Q: What does GGA-PBEsol give for Ge incorporated on the In sublattice (Ge_In) in indium sulfide in #167 (1 out of 12) (remark: doubtful: the moment doesn't fit the electron count, so bands are partly filled on this k-mesh)?
A: The net spin moment of the cell is 0.875 μB and the largest spin moment on one atom is 0.148 μB.

Task: estimate the GGA-PBE result for Sn substituting for Co in Na3CoO3 in I-43m (1 in 4).
Answer: net spin moment of the cell 13 μB and largest spin moment on one atom 2.682 μB

Task: estimate the GGA-PBE result for Ge substituting for Sb in KMgSb in P63mc (1 in 8) (remark: doubtful: the moment doesn't fit the electron count, so bands are partly filled on this k-mesh).
Answer: net spin moment of the cell 0.556 μB and largest spin moment on one atom 0.304 μB

Task: estimate the r²SCAN result for As incorporated on the O sublattice (As_O) (1-fold site) in CSiO4 in #109 (1 out of 16).
Answer: net spin moment of the cell 1 μB and largest spin moment on one atom 0.287 μB

Q: What does DFT-LDA give for O incorporated on the N sublattice (O_N) (next to 1 Al, 2 Ga and 1 Sc) in ordered Sc0.25Ga0.25Al0.5N in #6 (doped with 25% O, biaxially strained by +1.6% in the (001) plane ({10-10} in parent hexagonal indices)) (remark: doubtful)?
A: The net spin moment of the cell is 0.000 μB and the largest spin moment on one atom is 0.000 μB.

Task: estimate the GGA-PBEsol result for Te substituting for S (site 1 of 4) in KCrAs2S7 in C2 (1 in 21).
Answer: net spin moment of the cell 8.998 μB and largest spin moment on one atom 2.677 μB

Q: What does r²SCAN give for Ga substituting for Be in NaBeSb in P63/mmc (under -1.6% of biaxial strain in the (0001) plane, 1 in 8) (remark: doubtful)?
A: The net spin moment of the cell is 0.981 μB.

Q: What does B3LYP give for Tl substituting for Cd in CdSnS3 in R-3 (1 in 6) (remark: doubtful)?
A: The net spin moment of the cell is 0.500 μB and the largest spin moment on one atom is 0.132 μB.

Task: estimate the HSE result for Si incorporated on the Al sublattice (Si_Al) (site 1 of 2) in AlBN2 in #156 ((0001) biaxial strain ε_∥ = -2% (ordered-cell indexing), 1 of 8 sublattice sites) (remark: doubtful).
Answer: net spin moment of the cell 0.500 μB and largest spin moment on one atom 0.026 μB

Task: estimate the DFT-LDA result for Ti substituting for Sb in tetradymite-type Sb2SeTe2 in R-3m (7.14% Ti) (remark: doubtful: the moment doesn't fit the electron count, so bands are partly filled on this k-mesh).
Answer: net spin moment of the cell 0.750 μB and largest spin moment on one atom 0.683 μB

Q: What does GGA-PBEsol give for a neutral Si vacancy (V_Si) in epsilon-cobalt monosilicide (32-site supercell) (remark: doubtful: the moment doesn't fit the electron count, so bands are partly filled on this k-mesh)?
A: The net spin moment of the cell is 3.433 μB and the largest spin moment on one atom is 0.335 μB.

Q: What does GGA-PBEsol give for a neutral F vacancy (V_F) in cesium hexafluorohafnate in #147 (27-site supercell)?
A: The net spin moment of the cell is 1 μB and the largest spin moment on one atom is 0.266 μB.

Q: What does GGA-PBE give for Al incorporated on the Ge sublattice (Al_Ge) in lithium metagermanate in #36 (1 out of 6)?
A: The net spin moment of the cell is 1 μB and the largest spin moment on one atom is 0.308 μB.

Task: estimate the GGA-PBEsol result for a neutral Cd vacancy (V_Cd) (site 1 of 4) in ordered CdS0.75Se0.25 in #156 (32-site supercell) (remark: doubtful).
Answer: net spin moment of the cell 0.113 μB and largest spin moment on one atom 0.033 μB

Q: What does rVV10 give for Fe incorporated on the Ga sublattice (Fe_Ga) in TlGaSSe in #187 (1 out of 8) (remark: doubtful: the moment doesn't fit the electron count, so bands are partly filled on this k-mesh)?
A: The net spin moment of the cell is 3.222 μB and the largest spin moment on one atom is 2.824 μB.

Q: What does r²SCAN give for a neutral H interstitial (H_i) in wurtzite boron phosphide (72-site supercell) (remark: doubtful)?
A: The net spin moment of the cell is 1 μB.